First-principles data

According to r²SCAN+rVV10, a surface O atom (bonded to 2 Hf, and to C of the adsorbate; 0.7 Å below the adsorbate-free surface's top heavy atom) beside intact adsorbed Co(CO)3(NO) on hydroxylated monoclinic HfO₂(1̄11) surface (2.3 terminal OH/nm², 2.3 bridging OH/nm²) (coverage 0.76 per nm²) (remark: a bond of the surface opens) has a shortest bond length O-Hf of 2.11 Å, a longest bond length O-Hf of 2.28 Å and a bond length O-C (to the adsorbate) of 1.32 Å.